Computed values

At the r2SCAN-L level, monoclinic VWRu2Ni4Si10 (C2, no. 5) (remark: doubtful: it includes the strain energy of another functional's geometry) shows an energy of mixing from WRuNi2Si5 and VRuNi2Si5 in the Imm2 structure of -5.547 meV/atom.